Computed values

Hg3 Mn1 Se4 (P-43m), biaxial ε∥ = +1%, (111) plane; hybrid DFT (HSE06) (remark: doubtful); theoretical Eg: 0.21 eV
Ba2SnTe3 (C2/c), at 4.5 GPa; DSH; theoretical Eg: 1.93 eV
C2H4N4 (P21/c), at a pressure of 1.5 GPa; HSE06+D3(BJ); theoretical Eg: 6.36 eV
As1 Bi1 Se3 (P21/m); DFT (PBEsol); theoretical Eg: 0.39 eV